We ran r²SCAN+rVV10 on the reaction Si-O + HCl → Si-Cl + H-O of one molecule with one Si-O bond in amorphous SiO_x network with stoichiometry x = 1.75 (represented by Si40O70) (at one 1.62 Å bond picked as typical, with the attacked Si bonded to 3 O and 1 Si, and the leaving O to 2 Si at an angle of 156° to the bond) (remark: this method missed its lab check on reaction energies; the glass is a bond-switching model) and found that its Gibbs free energy of reaction at 25 °C with each gas at 1 bar is 1.58 eV, its Gibbs free energy of reaction at 400 °C with each gas at 1 bar is 2.17 eV and its Gibbs free energy of reaction at 900 °C with each gas at 1 bar is 2.93 eV.
We ran r²SCAN+rVV10 on the reaction Si-N + HBr → Si-Br + H-N of one molecule with one Si-N bond in amorphous Hf2Si2O5N2 network (at one 1.72 Å bond picked as typical, with the attacked Si bonded to 2 O and 2 N, and the leaving N to 3 Si at angles of 109° and 128° to the bond) (remark: this method missed its lab check on reaction energies; a learned potential made the glass; other bonds change too; the search is unsure in glasses with a metal; the molecule splits at another bond first; the attacked bond doesn't fully break) and found that its Gibbs free energy of reaction at 25 °C with each gas at 1 bar is 1.80 eV, its Gibbs free energy of reaction at 400 °C with each gas at 1 bar is 2.42 eV and its Gibbs free energy of reaction at 900 °C with each gas at 1 bar is 3.24 eV.
We ran r²SCAN+rVV10 on the reaction Si-N + HBr → Si-Br + H-N of one molecule with one Si-N bond in SiN:H (Si-rich, amorphous, H content 13 at.%, model Si52N56H16) (at one 1.73 Å bond picked as typical, with the attacked Si bonded to 1 H and 3 N, and the leaving N to 1 H and 2 Si at angles of 107° and 149° to the bond) (remark: this method missed its lab check on reaction energies; the glass is a bond-switching model; the molecule falls apart with no barrier; the attacked bond doesn't fully break) and found that its Gibbs free energy of reaction at 25 °C with each gas at 1 bar is 0.56 eV, its Gibbs free energy of reaction at 400 °C with each gas at 1 bar is 1.17 eV and its Gibbs free energy of reaction at 900 °C with each gas at 1 bar is 1.96 eV.
When the reaction Si-H + NH3 → Si-NH2 + H2 of one molecule with one Si-H bond in amorphous hydrogenated silicon with 10 at.% hydrogen content (simulated as H12Si108) (at one 1.5 Å bond picked as typical, with the attacked Si bonded to H at 1.50, Si at 2.33, Si at 2.35 and Si at 2.48 Å, and the leaving H to 1 Si) is calculated with r²SCAN+rVV10 (remark: this method missed its lab check on reaction energies; a learned potential made the glass; some cells of the glass have a lower form), the Gibbs free energy of reaction at 25 °C with the byproduct released to the gas phase and each gas at 1 bar is -0.10 eV, the Gibbs free energy of reaction at 400 °C with the byproduct released to the gas phase and each gas at 1 bar is 0.00 eV and the Gibbs free energy of reaction at 900 °C with the byproduct released to the gas phase and each gas at 1 bar is 0.09 eV.
When the reaction Ge-S + HCl → Ge-Cl + H-S of one molecule with one Ge-S bond in amorphous GeS2 network (at one 2.21 Å bond picked as typical, with the attacked Ge bonded to 4 S, and the leaving S to 2 Ge at an angle of 98° to the bond) is calculated with r²SCAN+rVV10 (remark: this method missed its lab check on reaction energies; a learned potential made the glass; other bonds change too), the Gibbs free energy of reaction at 25 °C with each gas at 1 bar is 0.53 eV, the Gibbs free energy of reaction at 400 °C with each gas at 1 bar is 1.08 eV and the Gibbs free energy of reaction at 900 °C with each gas at 1 bar is 1.76 eV.
When the reaction Ga-O + HBr → Ga-Br + H-O of one molecule with one Ga-O bond in amorphous Ga2O3 network (at one 1.79 Å bond picked for a low transition state and for a low product, with the attacked Ga bonded to 4 O, and the leaving O to 2 Ga at an angle of 103° to the bond) is calculated with r²SCAN+rVV10 (remark: this method missed its lab check on reaction energies; a learned potential made the glass; other bonds change too; the search is unsure in glasses with a metal; the molecule falls apart with no barrier; the attacked bond doesn't fully break), the Gibbs free energy of reaction at 25 °C with each gas at 1 bar is -1.07 eV, the Gibbs free energy of reaction at 400 °C with each gas at 1 bar is -0.49 eV and the Gibbs free energy of reaction at 900 °C with each gas at 1 bar is 0.26 eV.
When the reaction Si-Si + H2 → Si-H + H-Si of one molecule with one Si-Si bond in amorphous SiOₓ with x = 1.5 (modelled as Si44O66) (at one 2.34 Å bond picked as typical, with the attacked Si bonded to 2 O and 2 Si, and the leaving Si to 4 Si at angles of 96°, 97° and 104° to the bond) is calculated with r²SCAN+rVV10 (remark: this method missed its lab check on reaction energies; the glass is a bond-switching model), the Gibbs free energy of reaction at 25 °C with each gas at 1 bar is 0.99 eV, the Gibbs free energy of reaction at 400 °C with each gas at 1 bar is 1.48 eV and the Gibbs free energy of reaction at 900 °C with each gas at 1 bar is 2.14 eV.
We ran r²SCAN+rVV10 on the reaction Al-O + NH3 → Al-NH2 + H-O of one molecule with one Al-O bond in amorphous LaAlO3 (at one 1.76 Å bond picked as typical, with the attacked Al bonded to 4 O, and the leaving O to 2 Al and 1 La at angles of 120° and 134° to the bond) (remark: this method missed its lab check on reaction energies; a learned potential made the glass; other bonds change too; the search is unsure in glasses with a metal; the attacked bond doesn't fully break) and found that its Gibbs free energy of reaction at 25 °C with each gas at 1 bar is 1.83 eV, its Gibbs free energy of reaction at 400 °C with each gas at 1 bar is 2.49 eV and its Gibbs free energy of reaction at 900 °C with each gas at 1 bar is 3.32 eV.
When the reaction Sn-O + HCl → Sn-Cl + H-O of one molecule with one Sn-O bond in amorphous SnO2 network (at one 2.05 Å bond picked for a low transition state, with the attacked Sn bonded to 5 O, and the leaving O to 3 Sn at angles of 106° and 126° to the bond) is calculated with r²SCAN+rVV10 (remark: this method missed its lab check on reaction energies; a learned potential made the glass; other bonds change too; the search is unsure in glasses with a metal; the molecule falls apart with no barrier; the attacked bond doesn't fully break), the Gibbs free energy of reaction at 25 °C with each gas at 1 bar is 0.88 eV, the Gibbs free energy of reaction at 400 °C with each gas at 1 bar is 1.50 eV and the Gibbs free energy of reaction at 900 °C with each gas at 1 bar is 2.30 eV.
We ran r²SCAN+rVV10 on the reaction Si-O + NH3 → Si-NH2 + H-O of one molecule with one Si-O bond in amorphous SiO2 (low density) (at one 1.63 Å bond picked for a low transition state, with the attacked Si bonded to 4 O, and the leaving O to 2 Si at an angle of 125° to the bond) (remark: this method missed its lab check on reaction energies; the glass is a bond-switching model) and found that its Gibbs free energy of reaction at 25 °C with each gas at 1 bar is 0.74 eV, its Gibbs free energy of reaction at 400 °C with each gas at 1 bar is 1.35 eV and its Gibbs free energy of reaction at 900 °C with each gas at 1 bar is 2.13 eV.
We ran r²SCAN+rVV10 on the reaction Si-C + HBr → Si-Br + H-C of one molecule with one Si-C bond in non-crystalline silicon oxycarbide containing 9 atom % C but no H (simulation cell Si42C10O64) (at one 1.88 Å bond picked for a low transition state, with the attacked Si bonded to 2 O and 2 C, and the leaving C to 4 Si at angles of 87°, 109° and 139° to the bond) (remark: this method missed its lab check on reaction energies; the glass is a bond-switching model) and found that its Gibbs free energy of reaction at 25 °C with each gas at 1 bar is 1.62 eV, its Gibbs free energy of reaction at 400 °C with each gas at 1 bar is 2.23 eV and its Gibbs free energy of reaction at 900 °C with each gas at 1 bar is 3.02 eV.
When the reaction Si-CH3 + H2S → Si-SH + CH4 of one molecule with one Si-CH3 bond in porous carbon-doped oxide (SiCOH) with a methyl-to-silicon ratio of 2:3 (Si27C18O45H54 supercell) (at one 1.84 Å bond picked for a low transition state, with the attacked Si bonded to 3 O and 1 C, and the leaving C to 3 H and 1 Si at angles of 111°, 111° and 111° to the bond) is calculated with r²SCAN+rVV10 (remark: this method missed its lab check on reaction energies; the glass is a bond-switching model), the Gibbs free energy of reaction at 25 °C with the byproduct released to the gas phase and each gas at 1 bar is -0.58 eV, the Gibbs free energy of reaction at 400 °C with the byproduct released to the gas phase and each gas at 1 bar is -0.52 eV and the Gibbs free energy of reaction at 900 °C with the byproduct released to the gas phase and each gas at 1 bar is -0.42 eV.
When the reaction Zr-O + NH3 → Zr-NH2 + H-O of one molecule with one Zr-O bond in amorphous Zr2Al2O7 network (at one 2.17 Å bond picked as typical, with the attacked Zr bonded to 8 O, and the leaving O to 1 Al and 2 Zr at angles of 97° and 112° to the bond) is calculated with r²SCAN+rVV10 (remark: this method missed its lab check on reaction energies; a learned potential made the glass; other bonds change too; the search is unsure in glasses with a metal; the attacked bond doesn't fully break), the Gibbs free energy of reaction at 25 °C with each gas at 1 bar is 3.17 eV, the Gibbs free energy of reaction at 400 °C with each gas at 1 bar is 3.87 eV and the Gibbs free energy of reaction at 900 °C with each gas at 1 bar is 4.76 eV.
We ran r²SCAN+rVV10 on the reaction Zn-O + HBr → Zn-Br + H-O of one molecule with one Zn-O bond in amorphous InGaZnO4 (at one 1.98 Å bond picked as typical, with the attacked Zn bonded to 4 O, and the leaving O to 3 Zn and 1 In at angles of 86°, 109° and 114° to the bond) (remark: this method missed its lab check on reaction energies; a learned potential made the glass; other bonds change too; the search is unsure in glasses with a metal; the molecule falls apart with no barrier; the attacked bond doesn't fully break; includes a lasting rearrangement of the glass) and found that its Gibbs free energy of reaction at 25 °C with each gas at 1 bar is 1.72 eV, its Gibbs free energy of reaction at 400 °C with each gas at 1 bar is 2.33 eV and its Gibbs free energy of reaction at 900 °C with each gas at 1 bar is 3.12 eV.
We ran r²SCAN+rVV10 on the reaction Ca-O + HF → Ca-F + H-O of one molecule with one Ca-O bond in amorphous CaMgSi2O6 (at one 2.31 Å bond picked for a low transition state, with the attacked Ca bonded to 6 O, and the leaving O to 1 Si and 2 Ca at angles of 108° and 132° to the bond) (remark: this method missed its lab check on reaction energies; a learned potential made the glass; other bonds change too; the search is unsure in glasses with a metal; the molecule falls apart with no barrier; the attacked bond doesn't fully break) and found that its Gibbs free energy of reaction at 25 °C with each gas at 1 bar is -1.20 eV, its Gibbs free energy of reaction at 400 °C with each gas at 1 bar is -0.60 eV and its Gibbs free energy of reaction at 900 °C with each gas at 1 bar is 0.18 eV.
When the reaction Ta-N + NH3 → Ta-NH2 + H-N of one molecule with one Ta-N bond in amorphous Ta3N5 network (at one 2.08 Å bond picked as typical, with the attacked Ta bonded to 6 N, and the leaving N to 4 Ta at angles of 99°, 103° and 110° to the bond) is calculated with r²SCAN+rVV10 (remark: this method missed its lab check on reaction energies; a learned potential made the glass; other bonds change too; the search is unsure in glasses with a metal; the molecule splits at another bond first; the attacked bond doesn't fully break; the search may have missed a lower form), the Gibbs free energy of reaction at 25 °C with each gas at 1 bar is 2.14 eV, the Gibbs free energy of reaction at 400 °C with each gas at 1 bar is 2.82 eV and the Gibbs free energy of reaction at 900 °C with each gas at 1 bar is 3.69 eV.